First-principles data

Crystal  Symmetry  System  Method  Calculated Eg [eV]
rhombohedral CuScSeTe  R3m  -4.5% [11-20] uniaxial strain  DFT-LDA  0.00